First-principles data

Task: estimate the CHGNet 0.3.0+D3(BJ) (machine-learned potential) result for C6H5I2N in P212121, No. 19 ((010) plane strained biaxially by +2%, remaining dimensions unchanged).
Answer: elastic strain energy 0.589 meV per atom and direction-averaged in-plane stress σ_ip (positive for tension) 0.294 GPa

Task: estimate the PET-MAD-S 1.6 (machine-learned potential) result for Hf2WAl2Ga in C2/m, No. 12 (sheared by +2.25% between the [001] and [010] axes).
Answer: elastic strain energy 2.094 meV per atom and shear stress σ_s 1.778 GPa

Q: What does GFN1-xTB (tight binding) give for rhombohedral bismuth(III) selenide (uniaxially strained by -1% along [11-20])?
A: The elastic strain energy is 0.422 meV per atom and the stress along the uniaxial loading direction (positive for tension) is -0.527 GPa.

Q: What does PET-OMat-S (machine-learned potential) give for Hf3NbO8 in P-4m2, No. 115 ((001)-plane biaxial strain: -1.5%)?
A: The elastic strain energy is 8.702 meV per atom and the direction-averaged in-plane stress σ_ip (positive for tension) is -8.513 GPa.

Task: estimate the SevenNet-l3i5 (machine-learned potential) result for Cu2HgTiS4 in I-42m, No. 121 (uniaxially strained by +1.5% along [100]).
Answer: elastic strain energy 0.371 meV per atom and stress along the uniaxial loading direction (positive for tension) 0.395 GPa

Q: What does EAM (force field) give for Ta7Co in Pm-3 (+0.75% biaxial strain in the (001) plane)?
A: The elastic strain energy is 1.879 meV per atom and the direction-averaged in-plane stress σ_ip (positive for tension) is 2.244 GPa.

Task: estimate the PET-OMat-S (machine-learned potential) result for Pd10Au2SeS in I4/mmm (+1% uniaxial strain along [001]).
Answer: elastic strain energy 0.477 meV per atom and stress along the uniaxial loading direction (positive for tension) 0.953 GPa

Q: What does PET-OMat-S (machine-learned potential) give for SRO in Imma, No. 74 ((010) plane strained biaxially by +2%, remaining dimensions unchanged)?
A: The elastic strain energy is 11.29 meV per atom and the direction-averaged in-plane stress σ_ip (positive for tension) is 6.989 GPa.

Q: What does optPBE-vdW give for RhGa in P213, No. 198 ((001)-plane biaxial strain: +2%)?
A: The elastic strain energy is 7.897 meV per atom and the direction-averaged in-plane stress σ_ip (positive for tension) is 4.396 GPa.

Q: What does DFT-PBEsol give for anatase TiO2 in I41/amd (-3% biaxial strain in the (001) plane, other dimensions held)?
A: The elastic strain energy is 36.75 meV per atom and the direction-averaged in-plane stress σ_ip (positive for tension) is -18.22 GPa.

Task: estimate the CHGNet 0.3.0 (machine-learned potential) result for Mn2AlB2 MAB phase in Cmmm (-1% uniaxial strain along [001]).
Answer: elastic strain energy 0.235 meV per atom and stress along the uniaxial loading direction (positive for tension) -0.909 GPa

Q: What does PET-OMat-S (machine-learned potential) give for CsTcF6 in R-3m (-3% biaxial strain in the (0001) plane)?
A: The elastic strain energy is 2.830 meV per atom and the direction-averaged in-plane stress σ_ip (positive for tension) is -0.868 GPa.

Task: estimate the GFN1-xTB (tight binding) result for PtZr3S6Se2 in R-3m, No. 166 (uniaxially strained by -1.6% along [0001]).
Answer: elastic strain energy 0.611 meV per atom and stress along the uniaxial loading direction (positive for tension) -0.522 GPa

Task: estimate the PET-OMat-S (machine-learned potential) result for Ba2SrI6 in P-62m (+0.8% uniaxial strain along [11-20]).
Answer: elastic strain energy 0.143 meV per atom and stress along the uniaxial loading direction (positive for tension) 0.138 GPa

Task: estimate the DFT-PBEsol result for 6H-zinc sulphide ((10-10)-plane biaxial strain: +1%).
Answer: elastic strain energy 1.358 meV per atom and direction-averaged in-plane stress σ_ip (positive for tension) 1.371 GPa

Task: estimate the DFT-PBEsol result for Ag4Ge2S4TeSe in Cm, No. 8 ((001) plane strained biaxially by +2%, remaining dimensions unchanged).
Answer: elastic strain energy 6.618 meV per atom and direction-averaged in-plane stress σ_ip (positive for tension) 2.344 GPa

Q: What does DFT-r2SCAN give for InGa5P2Sb4 in P3m1, No. 156 ((0001) plane strained biaxially by +1.5%, remaining dimensions unchanged)?
A: The elastic strain energy is 4.822 meV per atom and the direction-averaged in-plane stress σ_ip (positive for tension) is 1.959 GPa.

Task: estimate the PET-OMAD-S (machine-learned potential) result for BaMg2Si2O7 in C2/c (+1% uniaxial strain along [100]).
Answer: elastic strain energy 0.270 meV per atom and stress along the uniaxial loading direction (positive for tension) 0.609 GPa

Task: estimate the DFT-r2SCAN result for CaAg2 in Imma (-2% biaxial strain in the (001) plane).
Answer: elastic strain energy 3.818 meV per atom and direction-averaged in-plane stress σ_ip (positive for tension) -1.255 GPa

Q: What does SevenNet-0 (machine-learned potential) give for LiLa2FeO6 in R-3, No. 148 (+1.5% strain along the [0001] axis, no transverse cell relaxation) (remark: not the ground state)?
A: The elastic strain energy is 1.212 meV per atom and the stress along the uniaxial loading direction (positive for tension) is 2.148 GPa.

Q: What does PET-OMAD-S (machine-learned potential) give for Pb3MgSe4 in R-3m, No. 166 (uniaxially strained by -0.75% along [1-100])?
A: The elastic strain energy is 0.183 meV per atom and the stress along the uniaxial loading direction (positive for tension) is -0.301 GPa.

Q: What does PET-OMAD-S (machine-learned potential) give for PtPd2Tl in P4/mmm (+1.6% biaxial strain in the (001) plane, other dimensions held)?
A: The elastic strain energy is 8.974 meV per atom and the direction-averaged in-plane stress σ_ip (positive for tension) is 5.253 GPa.

Q: What does PET-OMat-S (machine-learned potential) give for Pb4CdS3Se2 in I4/mmm, No. 139 (uniaxially strained by -2.4% along [001])?
A: The elastic strain energy is 5.458 meV per atom and the stress along the uniaxial loading direction (positive for tension) is -2.822 GPa.

Task: estimate the MACE-MPA-0 (machine-learned potential) result for Ti2Zr2O in P4/mmm, No. 123 ((110)-plane biaxial strain: +0.8%).
Answer: elastic strain energy 1.521 meV per atom and direction-averaged in-plane stress σ_ip (positive for tension) 1.801 GPa